Simulation summary

Pb2ZrTiO6 (R3m), interstitial Si by r²SCAN (remark: this charge state isn't settled) => Q_Bader(Si), q = +4 3.10 e, Q_Bader(Si), q = +2 2.41 e, Q_Bader(Si), q = 0 1.42 e